Simulation summary

## Cs2Tl3Br5 (C2/m), neutral F interstitial, 30-atom cell, from the pure elements
PET-MAD-S 1.6 (machine-learned potential) results
defect formation energy: -2.36 eV

## Rh$_{2}$Cu$_{5}$ (C2/c), (100) face, 11.4 Å film
r²SCAN+D3(BJ) results
surface energy σ: 2.46 J m⁻²

## Co2NiCu2 (R-3m), (10-11) surface, 6.4 Å film
PET-OMat-S (machine-learned potential) results
surface energy σ: 2.09 J m⁻²

## Zr$_{2}$Rh$_{2}$Ag (P4/mbm), substitutional Hf impurity at the Zr site, 1 in 12
HSE06 results
DOS near E$_{F}$ (about ±0.4 eV): 0.499 states/eV per atom

## Mg$_{2}$Cd$_{3}$HgS$_{6}$ (Cm), substitutional Sb impurity at the S site (next to 3 Cd and 1 Mg), 1 in 18
BEEF-vdW results
total magnetic moment per cell: 0.999 Bohr magnetons
maximum local spin moment: 0.219 Bohr magnetons

## ω-tungsten diboride
PBEsol results
DOS near E$_{F}$ (about ±0.4 eV): 0.263 states/eV per atom

## Ir3ZnGa2 (P4/mmm), Mg substituting for Zn, 1 in 4
HSE06 results
substitution energy E$_{sub}$: -0.52 eV

## K2CdSn (Cmcm), neutral Cu interstitial, 32-atom cell, from the pure elements
PET-OMat-S+D3(BJ) (machine-learned potential) results
defect formation energy: 1.50 eV

## V$_{5}$RuSi$_{2}$ (P$\bar{4}$m2)
v2-sregTM results
DOS near E$_{F}$ (about ±0.4 eV): 0.594 states/eV per atom

## La$_{8}$Sb$_{5}$S$_{3}$ (R$\bar{3}$m)
PBEsol results
DOS near E$_{F}$ (about ±0.4 eV): 0.398 states/eV per atom
G$_{VRH}$: 35.75 GPa
Hill Young's modulus E$_{H}$: 90.85 GPa
C$_{11}$: 111.3 GPa
C$_{12}$: 35.32 GPa
C$_{13}$: 52.16 GPa

## K$_{3}$NaNb$_{4}$O$_{12}$ (Im$\bar{3}$m)
AM05 results
remark: doubtful: it includes the strain energy of another functional's geometry
E$_{form}$: -2.59 eV per atom

## ZrAuGa (F$\bar{4}$3m), (110) face, 4.4 Å film
PBEsol results
work function φ: 4.06 eV

## NbNi$_{3}$ (P6$_{3}$/mmc)
r²SCAN results
C$_{33}$: 399.0 GPa
C$_{44}$: 71.78 GPa
ν$_{H}$: 0.311
longitudinal wave velocity of the polycrystalline aggregate: 6.262 km/s
S-wave velocity of the polycrystalline material: 3.278 km/s
Θ$_{D}$ (elastic): 476.4 K

## C15 NbCr$_{2}$ (Fd$\bar{3}$m), substitutional Pb impurity at the Cr site, 1 in 16
r²SCAN results
DOS near E$_{F}$ (about ±0.4 eV): 0.904 states/eV per atom

## Sc$_{6}$CN$_{2}$, (100)-oriented film, about 14 Å thick (on the ordered crystal's own axes), with Al for the outermost Sc
HSE06 results
calculated bandgap energy: 0.00 eV

## Sr$_{2}$PdCuAs$_{2}$ (P$\bar{6}$m2), substitutional Ca impurity at the Sr site, 1 in 8
OFR2 results
remark: doubtful: it includes the strain energy of another functional's geometry
substitution energy E$_{sub}$: 0.15 eV